1. CoCu in P-3m1: GGA-PBEsol elastic constant C12 160.3 GPa, elastic constant C13 108.5 GPa, elastic constant C33 345.6 GPa, elastic constant C44 62.38 GPa, largest spin moment on one atom 1.587 μB, Poisson's ratio (Hill average) 0.320
2. FePt2Hg in P4/mmm: GGA-PBE elastic constant C12 101.6 GPa, elastic constant C13 133.9 GPa, elastic constant C33 200.6 GPa, elastic constant C44 34.94 GPa, largest spin moment on one atom 3.102 μB, Poisson's ratio (Hill average) 0.379
3. CoPdNi in I4mm: GGA-PBE elastic constant C12 86.70 GPa, elastic constant C13 152.6 GPa, elastic constant C33 243.8 GPa, elastic constant C44 111.3 GPa, largest spin moment on one atom 1.855 μB
4. L10 PdNi: GGA-PBEsol elastic constant C12 127.0 GPa, elastic constant C13 182.4 GPa, elastic constant C33 258.8 GPa, elastic constant C44 122.9 GPa, largest spin moment on one atom 0.766 μB, Poisson's ratio (Hill average) 0.327